Computed values

r²SCAN run on Y3Ru3Ge2Si [P-62m] finished: field gradient Vzz (Y) = -1.64 ×10²¹ V/m², field gradient's asymmetry (Y) = 0.20, field gradient Vzz (Ru) = 7.54 ×10²¹ V/m², field gradient's asymmetry (Ru) = 0.08, quadrupole coupling size (Ru) = 83.9 MHz, highest NQR line (Ru) = 25.1 MHz
HSE run on CsCu2BrCl2 [P2_1/m] finished: calculated band gap = 3.42 eV
r²SCAN run on ScAgIn [P-6m2] finished: nearest neighbours (Ag–In) = 2.74 Å, nearest neighbours (Sc–Ag) = 3.17 Å
r²SCAN run on In14Sn5S26 [Cm] finished: electrons per atom (filled shells, In 5s) = 0.9, band centre from the valence band top (filled shells, In 5s) = -6.41 eV, electrons per atom (filled shells, In 5p) = 1.5, electrons per atom (filled shells, Sn 5s) = 1.9, band centre from the valence band top (filled shells, Sn 5s) = -5.34 eV, electrons per atom (filled shells, Sn 5p) = 1.6
r2SCAN+U shifted to the HSE06 gap run on MnAuF6 [C2/c] finished: refractive index at long wavelengths = 1.96, electronic permittivity = 3.84, refractive index at 589 nm = 2.19, birefringence at long wavelengths = 0.437, birefringence at 589 nm = 0.824, onset of direct absorption at 1 per μm = 2.69 eV
r²SCAN run on Na3PaU2S6 [C2/m] finished: states at the Fermi level = 0.30 per eV per atom
r²SCAN run on ZrIr2Si2 [P4/nmm] finished: bulk modulus = 223 GPa
r²SCAN run on LiAg [I4_1/amd] finished: plasma frequency = 6.75 eV, rms Fermi velocity = 9.56 ×10⁵ m/s, resistivity times mean free path = 10.9 ×10⁻¹⁶ Ω m², lowest plasma frequency = 6.55 eV, highest plasma frequency = 6.85 eV, resistivity times mean free path along best axis = 10.8 ×10⁻¹⁶ Ω m²
r2SCAN+U run on Rb3CeV2O8 [P-3m1] finished: nearest neighbours (V–O) = 1.65 Å, nearest neighbours (Ce–O) = 2.37 Å, nearest neighbours (Rb–O) = 2.71 Å
r²SCAN run on Nb12In3Al [Pmmm] finished: states at the Fermi level per eV per atom of its element (Nb 4d) = 1.55, states at the Fermi level per eV per atom of its element (In 5s) = 0.039, states at the Fermi level per eV per atom of its element (In 5p) = 0.46, states at the Fermi level per eV per atom of its element (Al 3p) = 0.41
r²SCAN run on Sr4Ir2Zn3 [C2/m] finished: interband ε2 (0.5 eV) = 59, interband ε2 (0.75 eV) = 44, interband ε2 (1 eV) = 28, interband ε2 (1.25 eV) = 19, interband ε2 (1.5 eV) = 16, interband ε2 (2 eV) = 11
r2SCAN+rVV10 run on Cs2CaZn2S4 [C2/m] finished: energy of formation = -1.50 eV/atom